Calculated properties

Within LMBJ, Mg3Cd3Se2Te4 (P3m1) (-1% biaxial strain in the (0001) plane) is found to have a calculated lowest direct band-gap energy E_dir of 1.916 eV.